{"formula": "heavily Ge-doped γ-InSe (R3m), [Ge] = 5.3×10²⁰ cm⁻³ (3.12% of In sites)", "case": "bulk layered, fixed cell of the undoped crystal (r2SCAN+rVV10), periodic neutral dopants, upper-half site (along z) with 3 Se and 1 In nearest neighbors, 3m site, SOC excluded", "xc": "TASK on r2SCAN+rVV10 geometries", "remark": "not checked against measurements", "computed band gap of the undoped host [eV]": 1.502}